DFT results

Si impurity at the bcc-W Σ11(332)[1-10] STGB, substituted for the most compressed W atom, one solute atom per 0.94 nm² of grain boundary
functional: r2SCAN
remark: this method missed its lab check
energy change on moving the solute from a substitutional site in bulk W to the segregation site: -0.61 eV